compound; case; functional; remark; quadrupole coupling C_Q of ¹⁷O [MHz]
amorphous phase of InGaZnO₄ (270 K/ps quench); "O atom (bonded to 2 In and 1 Ga; 3.62 Å from the defect) at an O vacancy (charge 0; the missing O was bonded to 2 In and 1 Ga; nearest metals In at 1.7 Å, In at 2.1 Å, Ga at 2.4 Å, Ga at 3.1 Å and Ga at 3.4 Å)"; LAK on r2SCAN geometries; "such values missed their lab check; a learned potential made the glass; the structure isn't a minimum in HSE06"; 5.11